Within PBEsol, a rhombohedral SnGeSeTe(11-20) slab (space group R3m) (8.3 Å film) is found to have an ionization energy of 4.67 eV. The (11-20) surface of CdZn2Te3 (space group P3m1) (4.3 Å film) was studied in PBE+D3, where its ionization energy equals 5.31 eV. a trigonal CdHgS2(11-20) slab (space group P3m1) (4.2 Å film) was studied in LDA, where its ionization energy equals 6.17 eV. Within PBE, a CuPt-ordered InGaSb2(11-20) slab (space group R3m) (9.1 Å film) is found to have an ionization energy of 4.57 eV.